compound & space group & method & result \\
\hline
Sn3Mg2O8 & C2/m, no. 12 & DFT (r2SCAN) & volume per atom 12.4 Å³/atom \\
Fe12SrB6 & R-3m, no. 166 & DFT (r2SCAN) & plasma frequency ω_p 3.08 eV; square root of the mean-square Fermi velocity 2.82 ×10⁵ m/s; ρλ 16.9 ×10⁻¹⁶ Ω m²; lowest free-carrier plasma energy 3.06 eV; largest principal plasma frequency 3.14 eV; electrical resistivity times electron mean free path (ρ·λ) for transport along the best axis 15.1 ×10⁻¹⁶ Ω m² \\
Y3BiO7 & Cmcm & DFT (r2SCAN) & elastic constant C44 82.4 GPa; elastic constant C55 91.7 GPa; elastic constant C66 77.0 GPa \\
Ba5SiO4Br6 & C2/c, no. 15 & r²SCAN+rVV10 & hydrostatic bulk modulus 35.7 GPa \\
ZnRuCo2N & P4/mmm, no. 123 & DFT (r2SCAN) & maximum ρλ over the transport axes 20.8 ×10⁻¹⁶ Ω m² \\
GaNi6V & P4/mmm, no. 123 & DFT (r2SCAN) & interband contribution to ε_2 at 3 eV 15; interband contribution to ε_2 at 5 eV 6.0 \\
Ru2Nd2O7 & Fd-3m, no. 227 & DFT (r2SCAN) & splitting between the top valence band and the next same-spin band 0.00 eV \\
InPd5Ca2 & I4/mmm, no. 139 & DFT (r2SCAN) & enthalpy of formation -0.64 eV atom⁻¹ \\
TiV2W2 & P21/m & DFT (r2SCAN) & elastic constant C11 291 GPa; elastic constant C12 144 GPa; elastic constant C13 141 GPa; elastic constant C22 260 GPa; elastic constant C23 160 GPa; elastic constant C33 283 GPa \\
TiV2Mo5 & I4/mmm & DFT (r2SCAN) & density of states at the Fermi energy 0.71 per eV per atom \\
Nb10Si6B & P-31m, no. 162 & DFT (r2SCAN) & mean Bader charge on niobium atoms 0.92 e; mean Bader charge on silicon atoms -1.28 e; mean Bader charge on boron atoms -1.52 e \\
InAuTe2 & Pbcn, no. 60 & r²SCAN+rVV10 & average atomic basin volume of gold from Bader analysis 30.1 Å3; average atomic basin volume of indium from Bader analysis 23.2 Å3; average atomic basin volume of tellurium from Bader analysis 37.1 Å3 \\
SnAgNaCl6 & P-31c, no. 163 & r²SCAN + SOC & r²SCAN energy gap with spin-orbit interaction 1.91 eV \\
L11 CuPt & R-3m, no. 166 & DFT (r2SCAN) & unscreened Drude ħω_p 7.17 eV; lowest unscreened intraband plasma energy over electric-field directions 5.13 eV; LSPR quality factor −ε′/ε″ (λ = 633 nm) 0.63; solar absorptance at zero transmittance 28 %; VLT (10 nm film) 25 %; mean imaginary dielectric constant ε₂ due to interband transitions at wavelengths of 800 to 2500 nm 39 \\
Al2InY2 & P4/mbm, no. 127 & DFT (r2SCAN) & average atomic basin volume of yttrium from Bader analysis 18.0 Å3; average atomic basin volume of indium from Bader analysis 33.3 Å3; average atomic basin volume of aluminum from Bader analysis 24.8 Å3 \\
C26H26Cd2N4O10 & P-1 & r²SCAN+rVV10 & calculated electronic band gap 3.53 eV \\